Ta migration by the vacancy mechanism in Mo3Si [Pm-3n] (on Mo's site, paired with a vacancy of Mo) was studied in r²SCAN (remark: not checked against measurements; an upper bound; activation energies built on it missed their lab check), where its migration energy along [100] equals 3.45 eV, its upper bound on the 3D migration barrier equals 3.76 eV and its highest saddle-point energy for solute jumps, relative to the most stable solute–vacancy pair equals 1.00 eV.
K migration by the vacancy mechanism in Mo3Al [Pm-3n] (on Mo's site, paired with a vacancy of Mo) was studied in optB86b-vdW on r²SCAN geometries (remark: not checked against measurements; activation energies built on it missed their lab check), where its migration energy along [010] equals 4.57 eV, its upper bound on the 3D migration barrier equals 5.13 eV and its highest saddle-point energy for solute jumps, relative to the most stable solute–vacancy pair equals 4.57 eV.
diffusion of the pair of substitutional Zr and a vacancy on Si sites along the (112)[1-10] symmetric tilt grain boundary in C11b WSi2 was studied in r²SCAN (remark: not checked against measurements), where its migration barrier along [1$\bar{1}$0] equals 4.40 eV, its migration barrier along [11$\bar{1}$] equals 5.14 eV, its excess migration barrier over bulk for the easiest direction equals 2.64 eV and its migration barrier in the easiest direction minus the bulk's, plus the segregation energy equals -0.56 eV.
Within r²SCAN, migration of the Ir interstitial in TiC [Fm$\bar{3}$m, No. 225] (remark: not checked against measurements) is found to have a migration barrier in all three dimensions of 1.58 eV and a formation energy of the highest transition state for Ir migration, referenced to bulk Ir of 9.39 eV.
In migration by the vacancy mechanism in NbAl3 [I4/mmm] (on Al's site, paired with a vacancy of Al) was studied in PBEsol on r²SCAN geometries (remark: not checked against measurements; activation energies built on it missed their lab check), where its barrier to migration parallel to the (001) plane equals 0.86 eV, its upper bound on the 3D migration barrier equals 1.44 eV and its highest saddle-point energy for solute jumps, relative to the most stable solute–vacancy pair equals 0.80 eV.
Li migration by the vacancy mechanism in ZrSi2 [Cmcm] (on Si's site, paired with a vacancy of Si, axes c < a < b) was studied in RPBE on r²SCAN geometries (remark: not checked against measurements; activation energies built on it missed their lab check), where its migration energy along [001] equals 1.07 eV, its upper bound on the migration barrier within the (010) plane equals 1.12 eV, its upper bound on the 3D migration barrier equals 1.74 eV and its highest saddle-point energy for solute jumps, relative to the most stable solute–vacancy pair equals 0.83 eV.
K migration by the vacancy mechanism in IrO2 [P42/mnm] (on Ir's site, paired with a vacancy of Ir) was studied in PBEsol on r²SCAN geometries (remark: not checked against measurements; a structure wasn't relaxed in its final electronic state; an upper bound; activation energies built on it missed their lab check), where its migration barrier in all three dimensions equals 4.68 eV and its highest saddle-point energy for solute jumps, relative to the most stable solute–vacancy pair equals 1.77 eV.
diffusion of the pair of substitutional Cl and a vacancy on Co sites along the coincidence interface of Si-terminated CoSi2(111) with Si-terminated 3C-SiC(111) (commensurate 9:13 interface supercell, rotated 13.9°, SiC strained 1.5%/1.5%) was studied in GGA-PBEsol (remark: the same calculation in r2SCAN missed its lab check; an idealized interface; a path might leave an antisite behind; a lower path may exist), where its migration barrier along [$\bar{1}$01] equals 2.88 eV, its migration barrier along [1$\bar{2}$1] equals 2.88 eV, its excess migration barrier over bulk for the easiest direction equals 0.26 eV and its migration barrier in the easiest direction minus the bulk's, plus the segregation energy equals -2.03 eV.
Vacancy-assisted Co migration in HfC [Fm$\bar{3}$m, No. 225] (substituting for C, as a complex with a vacant C site) was studied in r²SCAN (remark: not checked against measurements; a lower path may be missing; activation energies built on it missed their lab check), where its migration barrier in all three dimensions equals 2.69 eV and its highest saddle-point energy for solute jumps, relative to the most stable solute–vacancy pair equals 0.60 eV.
Vacancy-assisted Bi migration in TaC [Fm$\bar{3}$m, No. 225] (substituting for Ta, as a complex with a vacant Ta site) was studied in PBEsol on r²SCAN geometries (remark: not checked against measurements; a saddle isn't fully relaxed; activation energies built on it missed their lab check), where its migration barrier in all three dimensions equals 5.21 eV and its highest saddle-point energy for solute jumps, relative to the most stable solute–vacancy pair equals 2.66 eV.
Pt migration by the interstitial mechanism in WC [P-6m2] was studied in PBEsol on r²SCAN geometries (remark: not checked against measurements), where its barrier to migration parallel to the (001) plane equals 1.75 eV, its upper bound on the 3D migration barrier equals 4.20 eV, its formation energy of the highest transition state for Pt migration, referenced to bulk Pt equals 13.41 eV, its energy of the true interstitial relative to the lowest-energy configuration, in which it occupies a host site equals 0.54 eV and its migration barrier for purely interstitial diffusion, without occupying a host lattice site equals 3.95 eV.
Within r²SCAN, diffusion of the pair of substitutional Mg and a vacancy on Si sites in bulk C54 TiSi2 (remark: not checked against measurements) is found to have a migration energy of 1.10 eV.